DFT results

1. Ca-Nb-Rh compound CaNbRh₂ (P4/mmm), (110) face, 11.1 Å film: r2SCAN+D3(BJ) surface energy 1.69 J/m²
2. magnesium copper arsenide (MgCuAs) (P3m1), V_{Cu}[0] center (10-fold site), 54-atom cell, from the pure elements: TM (remark: doubtful: it includes the strain energy of another functional's geometry) defect formation energy -0.31 eV
3. Ir-Ni-Zn compound IrNi₅Zn₄ (P4/mmm), (101) face, 5.2 Å film: r2SCAN meta-GGA calculated band gap 0.00 eV
4. BaO2F (R3m), neutral F interstitial, 32-atom cell: r2SCAN meta-GGA density of states within about 0.4 eV of the Fermi level 0.731 states/eV per atom
5. Cr3Ge (Pm-3n), Pb substituting for Ge, 1 in 8: HISS density of states within about 0.4 eV of the Fermi level 0.541 states/eV per atom
6. Ca-Mn-Pd compound Ca₂MnPd₉ (P4/mmm), V_{Ca}[0] center, 24-atom cell, from the pure elements: r2SCAN meta-GGA defect formation energy 3.82 eV
7. Ti-Mo-Rh compound Ti₃MoRh₂ (P3̄m1), Ag_{Rh} center (next to 8 Ti), 1 in 12: GGA-PBEsol substitution energy 2.34 eV
8. cobalt hafnium germanide (Co₂Hf₃Ge₄) (C2/m), (010) face, 7.9 Å film: r2SCAN meta-GGA (remark: doubtful) work function 4.40 eV
9. BrIK (C2/m): MACE-MPA-0 (machine-learned potential) shear modulus (Hill average) 2.53 GPa, Young's modulus (Hill average) 7.00 GPa, highest zone-centre vibration of the computed cell 193.7 cm⁻¹, energy of mixing from KBr2 and KI2 in the C2/m structure -31.15 meV/atom, Poisson's ratio (Hill average) 0.384, longitudinal speed of sound in a polycrystal 2.186 km/s
10. Pt-Au-Cu compound Pt₃Au₂Cu₄ (C2/m), (100) face, 16.0 Å film: HSE06 hybrid DFT calculated band gap 0.00 eV
11. ordered Ta₀.₈Nb₀.₂C (I4/m), (001) face, 8.9 Å film: HSE06 hybrid DFT (remark: doubtful: it includes the strain energy of another functional's geometry) surface energy 1.66 J/m²
12. zirconium molybdenum silicide (Zr₂MoSi₆) (C222), (001) face, 13.4 Å film: DFT-LDA calculated band gap 0.00 eV
13. strontium silver arsenide (SrAg₆As₂) (P4/mmm), Sr_{Ag}[0] center (site 3 of 3), 36-atom cell: MN15-L density of states within about 0.4 eV of the Fermi level 0.319 states/eV per atom
14. V-Mo compound V₄Mo₃ (R3̄m): PET-OMAD-S (machine-learned potential) energy of formation -0.13 eV per atom
15. Ti-Fe-Co compound Ti₇FeCo₅ (Cm): SevenNet-0 (machine-learned potential) bulk modulus 153 GPa
16. HfTiSnS6 (Cm), sheet, 1 layer: rVV10 mean electron mass 0.65 electron masses
17. AuPd2InSn2, (10-10) film, about 12 Å thick (on the ordered crystal's own axes): HSE06 hybrid DFT work function 4.36 eV
18. CaCu₂GeS₄ (I4̄2m), (100) face, 11.6 Å film: HSE06 hybrid DFT ionization potential 5.79 eV
19. cesium potassium nickel chloride (CsKNiCl₅) (Imm2): r2SCAN+rVV10 net moment 0.12 μB per atom
20. Cs2ThI6 (P-3m1), (0001) surface, 6.8 Å film: HSE06 hybrid DFT electron affinity 2.35 eV
21. ferroelectric LiNbO₃, Cu_{Li} center, 25% Cu: HSE06 hybrid DFT lattice constant a 5.167 Å, lattice constant c 13.90 Å, mean distance from the doped site to its 6 nearest neighbours 2.379 Å, change in volume per atom 1.743 %
22. Cr-Pd-Au compound CrPdAu₂ (P4/mmm), V_{Pd}[0] center, 32-atom cell: PBEsol+DMFT largest lasting moment of a d shell in the paramagnet 4.412 μB, largest instantaneous moment of a d shell 4.486 μB
23. F₅FeH₂K₂O (C2/c), Ca_{K} center, 1 in 8: GGA-PBEsol substitution energy -2.78 eV
24. Al₂CNNb₄ (P3̄m1): MS2 density of states within about 0.4 eV of the Fermi level 0.359 states/eV per atom